Formula & Case & Functional & Remark & Result \\
\hline
cubic In$_{2}$O$_{3}$ & point defect Co$_\text{i}$ & hybrid DFT (HSE06) & - & nearest-neighbour Co–O distance, charge state +3 1.95 Å; nearest-neighbour Co–O distance, charge state +2 2.12 Å \\
tetragonal BaO$_{3}$Ti & point defect Co$_\text{Ti}$ & DFT (r2SCAN) & the perfect host is probably unstable at 0 K & nearest-neighbour Co–O distance, charge state +3 1.73 Å; off-centre displacement of the Co atom at charge +3 0.38 Å; nearest-neighbour Co–O distance, charge state +2 1.76 Å; off-centre displacement of the Co atom at charge +2 0.01 Å; nearest-neighbour Co–O distance, charge state -1 1.92 Å; off-centre displacement of the Co atom at charge -1 0.03 Å \\